Computed values

NbMo4Pt2Rh [P-4m2] by HISS → calculated band gap E_g 0.00 eV
InAl2NP2 [Imm2] by HSE06 hybrid DFT → calculated band gap E_g 1.77 eV
Pd5SnSe2 [I4/mmm] by r2SCAN+D3(BJ) → calculated band gap E_g 0.00 eV
Pb2P2Te5 [P-3m1] by sX-LDA → calculated band gap E_g 0.27 eV
Sc3InAl2N6 [Pmmm] by N12 → calculated band gap E_g 0.65 eV
CsRbLi3Br5 [Cm] by SCAN → calculated band gap E_g 5.04 eV
Ti2Nb2C3 [I4/mmm] by r2SCAN meta-GGA → calculated band gap E_g 0.00 eV
rock-salt beryllium oxide by HSE06 hybrid DFT → calculated band gap E_g 10.28 eV; vs experiment: BeO (P63mc): band gap 10.6 eV
InGaB2As4 [Amm2] by mBEEF → calculated band gap E_g 0.38 eV
Li4HF3 [Pm-3m], shear strain of +1.5% between the [110] and [001] directions by HSE06 hybrid DFT → calculated band gap E_g 8.60 eV
KLiMgSe2 [I-4m2] by HSE06 hybrid DFT → calculated band gap E_g 3.39 eV
CGe2Pb4Si [I-42m] by HSE06 hybrid DFT → calculated band gap E_g 0.00 eV